A substitutional Fe impurity at the Ti site (Fe$_\text{Ti}$) in anatase titanium(IV) oxide (charge -1, spin 5/2, about D2d symmetry, nucleus: Ti with 6 O at 1.87 to 1.99 Å, 3.75 Å from the atom with the most spin, mean of 4 alike) was studied in PBEsol on HSE06 geometries, where its Voronoi spin population of the atom equals 0.038 electrons. Within DD-PBE0 on HSE06 geometries, interstitial Pt (Pt$_\text{i}$) in beta-trisilicon tetranitride (P6$_{3}$/m) (charge +1, spin 1/2, about Ci symmetry, nucleus: Si with 4 N at 1.71 to 1.77 Å, 2.8 Å from the atom with the most spin, mean of 2 alike) is found to have a Voronoi spin population of the atom of -0.002 electrons. Interstitial Fe (Fe$_\text{i}$) in 4H-carborundum (4H polytype, charge 0, spin 1, about C3v symmetry, nucleus: Si with 4 C at 1.87 to 1.94 Å and 1 Fe at 2.33 Å, 2.33 Å from the atom with the most spin, mean of 3 alike) was studied in DD-PBE0 on HSE06 geometries, where its Voronoi spin population of the atom equals -0.001 electrons. The F–N complex (F$_\text{O}$–N$_\text{i}$) in baddeleyite-type hafnium(IV) oxide (charge +1, spin 1/2, on the O site with 3 Hf at a mean 2.08 Å, about C1 symmetry, nucleus: Hf with 6 O at 2.11 to 2.21 Å, 1 N at 2.20 Å and 1 F at 2.26 Å, 2.2 Å from the atom with the most spin) was studied in r2SCAN on HSE06 geometries (remark: this charge is never the stable one), where its Voronoi spin population of the atom equals -0.005 electrons. Within DD-PBE0 on HSE06 geometries, an oxygen divacancy (V$_\text{O}$–V$_\text{O}$) in monoclinic zirconium(IV) oxide (charge +1, spin 1/2, on the O site with 4 Zr at a mean 2.21 Å and the O site with 3 Zr at a mean 2.09 Å, about C1 symmetry, nucleus: Zr with 5 O at 2.03 to 2.23 Å, 3.47 Å from the atom with the most spin) is found to have a Voronoi spin population of the atom of 0.211 electrons. The O–vacancy complex (O$_\text{N}$–V$_\text{N}$) in disilicon dinitride oxide (Cmc2$_{1}$) (charge -1, spin 1/2, about C1 symmetry, nucleus: Si with 1 O at 1.70 Å, 1 N at 1.88 Å and 2 Si at 2.25 to 2.36 Å, with the most spin) was studied in PBEsol on HSE06 geometries, where its Voronoi spin population of the atom equals 0.314 electrons. Interstitial Zr (Zr$_\text{i}$) in elemental silicon (charge +1, spin 3/2, about Td symmetry, nucleus: Si with 4 Si at 2.35 to 2.36 Å, 6.1 Å from the atom with the most spin, mean of 24 alike) was studied in r2SCAN on HSE06 geometries, where its Voronoi spin population of the atom equals 0.011 electrons. Cl on C's site in C (Fd-3m) (charge -1, spin 1, about C2v symmetry, nucleus: C with 4 C at 1.53 to 1.54 Å, 3.72 Å from the atom with the most spin, mean of 4 alike) was studied in r2SCAN on HSE06 geometries, where its Voronoi spin population of the atom equals 0.011 electrons.